DFT results

At the r2SCAN + T-matrix and Boltzmann transport level, a magnesium-on-indium substitution in bixbyite In2O3 (C2-symmetric In site, charge -1, no free-carrier scattering, 1e20 defects/cm³) (remark: this method missed its lab check on dopants that give free carriers; the defect's scattering is probably a little low) shows a κ_L (300 K, defect IFC perturbation only) of 12.9 W/m-K.
At the r2SCAN+rVV10//rev-vdW-DF2 level, the reaction Ru(CH3C(O)CHC(CH2)O)(acac)2* → Ru(acac)2* + CH3C(O)CHC(CH2)O* on Ru(10-15) (acac: acetylacetonate) (remark: this method puts whole depositions too far uphill) shows a reaction energy with each species adsorbed separately of -1.20 eV.
At the DFT-r2SCAN level, the 56° (1 0 2)/(-4 3 -2) asymmetric grain boundary in MnP-type NiSi (remark: a lower structure may exist) shows a circumradius of the largest empty Delaunay sphere through the nuclei of 2.10 Å.
According to optB86b-vdW, a parallel bilayer of H-MoTe2 in AbA BcB stacking (at +2% biaxial strain, sites lettered from the bottom, anions in capitals) (remark: not checked against measurements) has a change in electrostatic potential from the bottom vacuum to the top vacuum of -67.3 mV, a wavenumber of the rigid-layer shear mode of 16.8 cm^-1, an interlayer breathing mode frequency in the rigid-layer approximation of 24.9 cm^-1, a valence band splitting at the K point (top two bands) of 77 meV and an interlayer electrostatic potential difference (top minus bottom, averaged over each layer's atoms) of -64.1 mV.
According to r2SCAN ΔSCF on r2SCAN+rVV10 geometries, an Al atom (bonded to O and 2 C, and to O of the surface) of intact adsorbed AlMe2(OiPr) on amorphous SiO2 with 4.1 OH per nm² (coverage 0.69 per nm²) (remark: not checked against measurements; one small patch, and a learned potential made the glass; the surface is metastable, as it has a lower form; at best metastable, as a reacted form is lower) has a ΔE_b(Al 2p3/2) relative to the Al site with bonds to O and 2 C in an isolated Me2Al(OiPr) molecule of -0.26 eV, an initial-state part of the Al 2p3/2 shift (relative to Al bonded to O and 2 C in gaseous AlMe2(OiPr)) of 0.50 eV and a final-state (screening) part of the Al 2p3/2 shift (relative to Al bonded to O and 2 C in gaseous AlMe2(OiPr)) of -0.76 eV.
At the r2SCAN+rVV10 level, polar orthorhombic (Pca21) HfO2 ((111) film at +2% biaxial strain) shows an effective coordination number (ECN) of Hf of 6.7, a mean bond distance of Hf to its bonded neighbours of 2.142 Å, an effective coordination number (ECN) of O of 3.4 and a mean bond distance of O to its bonded neighbours of 2.141 Å.
According to harmonic transition-state theory on RPBE//rev-vdW-DF2, the reaction CCO* → C2* + O* on Ni(111) has a base-10 logarithm of the forward reaction rate constant in s⁻¹ at 200 °C of -16.7, a base-10 logarithm of the forward reaction rate constant in s⁻¹ at 300 °C of -11.7, a base-10 logarithm of the forward reaction rate constant in s⁻¹ at 400 °C of -8.2 and a log10(k_rev/s⁻¹) at 300 °C, per site at unit coverages of -2.1.
According to DFT-r2SCAN, a Zn atom (neighbours O at 1.90, 1.92, 1.94 and 2.02 Å; nearest metal Zn at 3.04 Å; 2.38 Å from the defect) at an O vacancy (charge +1; the missing O was bonded to 1 Ga and 3 Zn; nearest metals Zn at 1.8 Å, Ga at 1.8 Å, Zn at 2.4 Å, Zn at 2.7 Å and Zn at 3.3 Å) in amorphous oxide with a metal composition of In:Ga:Zn = 1:3:6 (remark: not checked against measurements; a learned potential made the glass; the isotropic part lacks core polarization; this form is never the stable one in HSE06) has an isotropic part of the ⁶⁷Zn hyperfine interaction of -7.9 MHz, a smallest-magnitude principal component of the zinc-67 hyperfine interaction of -6.3 MHz, a principal ⁶⁷Zn HFCC (middle in magnitude) of -7.7 MHz and a largest-magnitude principal value of the ⁶⁷Zn hyperfine tensor of -9.6 MHz.
At the r2SCAN ΔSCF level, F on O's site in HfZrO4 (Pc) (polar orthorhombic phase, Hf and Zr in alternate (001) planes, charge -1, on the O site with 2 Zr at 2.03 to 2.16 Å and 1 Hf at 2.13 Å, atom: O with 2 Zr at 2.08 to 2.21 Å, 2 Hf at 2.10 to 2.61 Å, 1 F at 2.44 Å and 2 O at 2.49 to 2.57 Å, 2.4 Å from the defect) (remark: such values missed their lab check) shows an O 1s core-level shift relative to the same site in the perfect crystal of -0.21 eV, an O 1s binding energy minus its site-averaged value in the defect-free lattice of -0.43 eV, an O 1s BE shift due to initial-state effects, relative to the same lattice site in the pristine bulk of -0.09 eV and a final-state contribution to the O 1s core-level shift relative to the same site in the perfect crystal of -0.12 eV.
According to r2SCAN with HSE06 band edges + a polaron self-interaction correction, Sn on Ta's site in ferroelectric LiTaO3 (R3c) (remark: the host's gap is unsure; the carriers probably lie mostly on the host's atoms; this method missed its lab check) has a (0/−) level relative to the valence band maximum of 1.20 eV and a (0/−) level's depth below the conduction band minimum of 4.24 eV.
According to HSE06 on r2SCAN geometries, an O atom (bonded to 1 In and 2 Ga; 3.73 Å from the defect) at interstitial H (charge -1; as a hydroxyl; nearest metals Zn at 2.5 Å, In at 2.6 Å, Zn at 2.6 Å, In at 3.0 Å and Zn at 3.0 Å) in underdense amorphous InGaZnO4 of density 4.75 g/cm³ (remark: such values missed their lab check; a learned potential made the glass; it may ionize in a larger cell; metals trap two of the electrons, and in HSE06 such forms are almost never as stable as charge +1) has a ¹⁷O C_Q of 6.18 MHz.
According to DFT-r2SCAN, H_i in a-In-Ga-Zn-O (In:Ga:Zn = 3:1:1) (charge -1, as a hydroxyl whose O is bonded to Zn at 2.12 Å, In at 2.20 Å, In at 2.27 Å, with the next O 1.91 Å from H) (remark: a learned potential made the glass; this method's wavenumbers just missed their lab check) has a harmonic ν(O-H) of 3338 cm^-1, a length of the O–H bond of 0.985 Å and a q_Bader(H) of 0.60 e.